DFT results

TiV₄Mo₃ [P4/mmm] by HSE06 → calculated bandgap 0.0 eV
Be₂SSe [I-42d], -0.8% uniaxial deformation along [100] by vdW-DF3-opt1 → calculated bandgap 2.8 eV
MgCN₂ [R-3m], (0001) plane strained biaxially by +2.25%, remaining dimensions unchanged by HSE06 → calculated bandgap 5.2 eV
SrMg₂Sb₂O₈ [R-3] by r²SCAN → calculated bandgap 2.6 eV
Pb₃ZnSTe₂Se [Pm], +2.4% uniaxial deformation along [001] by HSE03 → calculated bandgap 1.1 eV
RuC₄O₄ [Ibam] by r2SCAN+rVV10 → calculated bandgap 2.4 eV
Hf₃In [Pm-3n], cell parameters taken from Ta₃In by MS-PBEl → calculated bandgap 0.0 eV
InAl5AsSb5 [P3m1], +1.5% biaxial strain in the (11-20) plane by HSE06 → calculated bandgap 1.0 eV